With LAK, we obtain for WCo2Pt [Cmcm, #63] (remark: doubtful: it includes the strain energy of another functional's geometry) a mixing energy relative to WCo3 and WPt3 in the P63/mmc structure of 21.50 meV atom⁻¹.